First-principles data

HfZrTi2O8 (Pm), neutral O vacancy (site 1 of 8), 24-atom cell, from the pure elements; GGA-PBE (remark: doubtful: it includes the strain energy of another functional's geometry); E_form 4.70 eV
Ga₅BAs₆ (P3m1, #156), neutral Liᵢ, 48-atom cell; GGA-PBEsol (remark: doubtful); total spin moment per cell 1 μB
ordered Mg₀.₅Cd₀.₅S (R3̄m, #166), neutral V_{S}, 28-atom cell, from the pure elements; PBE+D4 (remark: doubtful: it includes the strain energy of another functional's geometry); E_form 2.86 eV
NbSbO₅ (Cmc2₁, #36); GGA-PBEsol; average distance from Nb to its 6 nearest neighbors 2.002 Å
Ca₃BN₃ (110) surface (P4/mmm, #123), 7.5 Å film; GGA-PBE; theoretical lowest direct bandgap 1.058 eV
LiBGeO4 (I-4), Hg substituting for Li, under -1.2% of biaxial strain in the (001) plane, 1 in 8; GGA-PBEsol; lattice constant a 4.456 Å; c lattice constant 7.151 Å; average of the 4 shortest interatomic distances from the doping site 2.283 Å; relative change in volume per atom 2.391 %
PtSnSe₄ (P2₁/m, #11), freestanding sheet, 1 layer; HSE06@PBE; theoretical lowest direct bandgap 1.797 eV
NiAs-type CrSb (101̄0) surface, 6.8 Å film; GGA-PBEsol; average nearest-neighbor distance 2.675 Å; z_max − z_min of the slab's atomic positions 5.676 Å; separation of the closest pair of atoms 2.675 Å